Simulation summary

Crystal & Space group & System & Functional & Result \\
\hline
monoclinic ZrO₂ & P2₁/c, #14 & nearest-neighbor Fᵢ–Nb_{Zr} pair, charge -1, spin 1/2, about C1 symmetry, nucleus: O with 3 Zr at 2.16 to 2.26 Å and 1 Nb at 2.19 Å, 2.19 Å from the atom with the most spin & HSE06 hybrid DFT & ¹⁷O A_iso 0.68 MHz; ¹⁷O anisotropic hfi parameter (A∥ − a)/2 -3.66 MHz; ¹⁷O nuclear quadrupole coupling e²Qq/h -0.90 MHz; EFG asymmetry (Vxx − Vyy)/Vzz 0.75; local spin population from Voronoi analysis 0.035 electrons; PAW-sphere p spin population of the atom 0.008 electrons \\
sinoite (Si₂N₂O) & - & nearest-neighbor O_{N}–N_{O} pair, charge +1, spin 1/2, about C1 symmetry, nucleus: O with 3 Si at 1.77 to 1.79 Å, part of the defect, 2.86 Å from the atom with the most spin & PBEsol on HSE06 geometries & ¹⁷O A_iso 3.38 MHz; ¹⁷O anisotropic hfi parameter (A∥ − a)/2 -0.10 MHz; ¹⁷O nuclear quadrupole coupling e²Qq/h 6.21 MHz; local spin population from Voronoi analysis -0.002 electrons \\
alpha-Al2O3 & R-3c & Cd on Al's site, charge 0, spin 1/2, about C1 symmetry, nucleus: O with 3 Al at 1.81 to 1.92 Å and 1 Cd at 2.05 Å, 2.81 Å from the atom with the most spin & DD-PBE0 on HSE06 geometries & ¹⁷O A_iso -7.78 MHz; ¹⁷O anisotropic hfi parameter (A∥ − a)/2 -11.1 MHz; ¹⁷O nuclear quadrupole coupling e²Qq/h 2.28 MHz; local spin population from Voronoi analysis 0.059 electrons \\
monoclinic HfO₂ & P2₁/c, #14 & nearest-neighbor Nb_{Hf}–Mg_{Hf} pair, charge -2, spin 1/2, about C1 symmetry, nucleus: O with 3 Hf at 2.15 to 2.25 Å and 1 Nb at 2.18 Å, 2.18 Å from the atom with the most spin & DD-PBE0 on HSE06 geometries & ¹⁷O A_iso 1.71 MHz; ¹⁷O anisotropic hfi parameter (A∥ − a)/2 -3.87 MHz; ¹⁷O nuclear quadrupole coupling e²Qq/h -1.07 MHz; local spin population from Voronoi analysis 0.036 electrons \\